crystal  symmetry  case  method  unit-cell edge length a [Å]  b-axis lattice constant [Å]  c lattice constant [Å]  mean dopant-site bond length (CN = 12) [Å]  per-atom volume change ΔV/V0 [%]
orthorhombic Ag₂CuSn  Pmmn  In replacing Sn, with 12.5% indium  r2SCAN  4.643  5.755  5.168  2.900  -0.309